Calculated properties

Within r2SCAN, Ni₁₄NbTi in #123 is found to have a magnetic polarization J of 0.36 T and a spin polarization of the density of states at the Fermi level of -84 %.
Within r2SCAN, Al₂Mg₂EuN₄ in #8 is found to have a magnetic polarization J of 0.74 T.
Within r2SCAN, NbMnSi in Pnma is found to have a magnetic polarization J of 0.58 T and a spin polarization of the density of states at the Fermi level of -27 %.
Within r2SCAN, SrNi2Ir in R3m is found to have a magnetic polarization J of 0.12 T and a spin polarization of the density of states at the Fermi level of -43 %.
Within r2SCAN, LiPuO2(PO4) in P-1 is found to have a magnetic polarization J of 0.20 T.
Within r2SCAN, Sc₅CBi₂Sb in #123 is found to have a magnetic polarization J of 0.073 T and a spin polarization of the density of states at the Fermi level of 20 %.
PaMnI₆ in #12 was studied in r²SCAN+U+rVV10, where its magnetic polarization J equals 0.22 T.
UCsSe₂ in #194 was studied in r²SCAN+rVV10, where its magnetic polarization J equals 0.26 T and its spin polarization of the density of states at the Fermi level equals 100 %.
GaIrTi₂ in #216 was studied in r2SCAN, where its magnetic polarization J equals 0.39 T and its spin polarization of the density of states at the Fermi level equals 99 %.
Pt₃MnSr₂As₄ in #115 was studied in r2SCAN, where its magnetic polarization J equals 0.24 T and its spin polarization of the density of states at the Fermi level equals -8 %.
VNp₃Rb₃S₈ in #166 was studied in r²SCAN+rVV10, where its magnetic polarization J equals 0.36 T.
MgNi15Al4 in P4/mmm was studied in r2SCAN, where its magnetic polarization J equals 0.26 T and its spin polarization of the density of states at the Fermi level equals -59 %.
Within r²SCAN+rVV10, C₁₀H₁₀N₁₂NiO₂ in #14 is found to have a magnetic polarization J of 0.070 T.
Within r²SCAN+U, Rb5Np2Cl12 in P-1 is found to have a magnetic polarization J of 0.13 T and a spin polarization of the density of states at the Fermi level of 100 %.
Within r2SCAN, TiCoPd2 in P4/mmm is found to have a magnetic polarization J of 0.17 T and a spin polarization of the density of states at the Fermi level of -87 %.
NiScY in #12 was studied in r2SCAN, where its magnetic polarization J equals 0.056 T and its spin polarization of the density of states at the Fermi level equals 7 %.
Within r²SCAN+rVV10, Tl5Cd2Cl12 in C2/m is found to have a magnetic polarization J of 0.022 T and a spin polarization of the density of states at the Fermi level of -65 %.
Fe₂TlK₃Cl₉ in #8 was studied in r²SCAN+U+rVV10, where its magnetic polarization J equals 0.029 T.
C12H36Br2P4Tc in I-42m was studied in r²SCAN+rVV10, where its magnetic polarization J equals 0.022 T.
Within r2SCAN, Mn₅VTa₄ in #123 is found to have a magnetic polarization J of 0.13 T and a spin polarization of the density of states at the Fermi level of 29 %.
Pt₂Pd₂Rh in #12 was studied in r2SCAN, where its magnetic polarization J equals 0.42 T and its spin polarization of the density of states at the Fermi level equals -3 %.
Ce₂KCl₄F₃ in #65 was studied in r²SCAN+U, where its magnetic polarization J equals 0.089 T.
Within r2SCAN, SrAgCrSe3 in P21/m is found to have a magnetic polarization J of 0.26 T.
Al₂Ni₁₅La₂ in #166 was studied in r2SCAN, where its magnetic polarization J equals 0.26 T and its spin polarization of the density of states at the Fermi level equals -39 %.